1. Hf2TeSeS8 [P-1]: DD-RSH-CAM computed band gap 0.97 eV
2. TaNb2Cr2Mo [Cmmm], +1.2% biaxial strain in the (010) plane: hybrid DFT (HSE06) computed band gap 0.00 eV
3. rubidium copper telluride (RbCuTe) [P-6m2], lattice fixed to that of KCuTe: evGW0@r²SCAN computed band gap 1.63 eV
4. Ga3PSb2 [P3m1], [0001]–[11-20] shear strain: +3%: OFR2 computed band gap 0.00 eV
5. RbMgN3O6 [R3], on the lattice of CsMgN3O6: PBE0 computed band gap 5.48 eV
6. lead bismuth sulfide (Pb3Bi2S6) [R-3m], lattice fixed to that of Pb3Bi2Se6: DD-r²SCANH+SOC computed band gap 0.70 eV
7. Mg4SSe3 [Pm-3m], at 12 GPa: LDA (VWN) computed band gap 2.00 eV
8. barium strontium hafnium oxide (Ba2SrHf2O7) [I4/mmm]: WC computed band gap 3.58 eV